At the vdW-DF2 level, neutral antimony on the bismuth site in BiSbSeTe2 (R3m) (+2.4% biaxial (0001) strain, 35-atom supercell, elemental reference states) (remark: doubtful: it includes the strain energy of another functional's geometry) shows a defect formation enthalpy ΔH_f of 0.15 eV. At the DFT (PBEsol) level, neutral indium on the gallium site in GaInNAs (P3m1) (36-atom supercell, elemental reference states) shows a defect formation enthalpy ΔH_f of -0.23 eV. At the PET-OMAD-S (machine-learned potential) level, a neutral Ni vacancy in NiSi2 (Fm-3m) (24-atom cell, Si-rich) (remark: doubtful) shows a defect formation enthalpy ΔH_f of 0.96 eV. According to r²SCAN+rVV10, a neutral selenium monovacancy (next to 2 Mo and 1 W) in Mo3WSe3Te5 (Pm) (24-atom supercell, elemental reference states) (remark: doubtful: it includes the strain energy of another functional's geometry) has a defect formation enthalpy ΔH_f of 2.36 eV. According to WC, neutral lithium on the antimony site in hexagonal lithium antimonide (Sb-rich limit, 24-atom supercell) (remark: doubtful: it includes the strain energy of another functional's geometry) has a defect formation enthalpy ΔH_f of 4.76 eV. According to DFT (PBEsol), a neutral aluminum monovacancy (next to 9 Al and 3 Cu) in Al3Cu (P-3m1) (Cu-rich limit, 36-atom supercell) has a defect formation enthalpy ΔH_f of 0.89 eV. At the DFT (PBE) level, a neutral germanium monovacancy in Si2CGe (P3m1) (36-atom supercell, elemental reference states) (remark: doubtful: it includes the strain energy of another functional's geometry) shows a defect formation enthalpy ΔH_f of -2.04 eV. According to DFT (PBEsol), neutral tantalum on the copper site in TaCu2LaBa2O8 (P4/mmm) (28-atom supercell, elemental reference states) has a defect formation enthalpy ΔH_f of -4.22 eV. According to DFT (LDA), a neutral N vacancy (next to 2 Ta and 4 Ti) in Ti3Ta3C4N2 (P4mm) (48-atom cell, from the pure elements) (remark: doubtful: it includes the strain energy of another functional's geometry) has a defect formation enthalpy ΔH_f of 3.29 eV. At the DFT (r2SCAN) level, neutral platinum on the palladium site (site 1 of 3) in PtPdGe (P1) (27-atom supercell, elemental reference states) shows a defect formation enthalpy ΔH_f of 0.35 eV. According to PBE+D3(BJ), a neutral arsenic monovacancy (site 2 of 2) in In4PAs2Sb (R3m) (32-atom supercell, elemental reference states) (remark: doubtful: it includes the strain energy of another functional's geometry) has a defect formation enthalpy ΔH_f of 2.22 eV. At the DFT (PBE) level, a neutral gallium monovacancy in zinc-blende gallium antimonide (F-43m) (Sb-rich limit, 32-atom supercell) (remark: doubtful) shows a defect formation enthalpy ΔH_f of 1.86 eV. At the PBEsol+D3(BJ) level, neutral hydrogen in an interstitial position in Ba4ICl7 (Pm) (24-atom supercell, elemental reference states) (remark: doubtful: it includes the strain energy of another functional's geometry) shows a defect formation enthalpy ΔH_f of 2.06 eV. At the rev-vdW-DF2 level, a neutral O vacancy (site 1 of 2) in Hg2SO4 (P2/c) (28-atom cell, from the pure elements) shows a defect formation enthalpy ΔH_f of 2.36 eV. At the MACE-MPA-0 (machine-learned potential) level, a neutral nitrogen interstitial in α-NaH2N (Fddd) (32-atom supercell, elemental reference states) (remark: doubtful: it relaxed to a cell whose proportions differ from the given one's by over 8%) shows a defect formation enthalpy ΔH_f of 1.40 eV. According to DFT (PBE), a neutral nitrogen interstitial in Zr2Hf3N5 (C2/m) (30-atom supercell, elemental reference states) (remark: doubtful: it includes the strain energy of another functional's geometry) has a defect formation enthalpy ΔH_f of 2.72 eV. At the LAK level, a neutral molybdenum monovacancy in a sheet of molybdenum disulfide (S-rich limit, 36-atom supercell) (remark: doubtful: it includes the strain energy of another functional's geometry) shows a defect formation enthalpy ΔH_f of 4.46 eV. At the DFT (r2SCAN) level, neutral strontium on the aluminum site in Al2SrSi2 (P-3m1) (45-atom supercell, elemental reference states) (remark: doubtful: it includes the strain energy of another functional's geometry) shows a defect formation enthalpy ΔH_f of 1.81 eV. At the r²SCAN+D3(BJ) level, a neutral Hg vacancy (site 8 of 8) in Hg8S3Se3Te2 (P3m1) (48-atom cell, from the pure elements) (remark: doubtful: it includes the strain energy of another functional's geometry) shows a defect formation enthalpy ΔH_f of 1.49 eV. According to DFT (PBE), a neutral Hf vacancy (site 1 of 2) in AlHf2VO8 (I-4) (24-atom cell, from the pure elements) has a defect formation enthalpy ΔH_f of 15.62 eV. At the DFT (r2SCAN) level, a neutral Te-on-Se antisite (site 5 of 5) in Cd6Se5Te (P3m1) (36-atom cell, from the pure elements) shows a defect formation enthalpy ΔH_f of 0.45 eV. At the SevenNet-l3i5 (machine-learned potential) level, a neutral H interstitial in Hf3GeO8 (P-43m) (24-atom cell, from the pure elements) shows a defect formation enthalpy ΔH_f of 1.78 eV. At the DFT (PBE) level, a neutral indium monovacancy in AlGa2InO6 (R3) (40-atom supercell, elemental reference states) shows a defect formation enthalpy ΔH_f of 7.60 eV. At the PET-OMat-S (machine-learned potential) level, a neutral Sn interstitial in SiSn (P1) (24-atom cell, Si-rich) shows a defect formation enthalpy ΔH_f of 1.62 eV.